Simulation summary

When bulk Li2O (Fm-3m) is measured, the band gap is 8.0 eV (single crystal). Calculations on the (111) surface of Li2O in Fm-3m (10.5 Å film) with HSE06@PBE yield a computed band gap of 4.27 eV.
With DFT-PBE, we obtain for a (11-20) slab of lanthanum yttriate in P3m1 (slab thickness = 3.8 Å) a computed band gap of 2.87 eV.
With HSE06@PBE, we obtain for Mg5CdSSe2Te3 in Cm a computed band gap of 2.13 eV.
Calculations on a film with its surfaces parallel to the (100) planes of TiPt (slab thickness of about 9 Å) with DFT-PBE yield a computed band gap of 0.00 eV.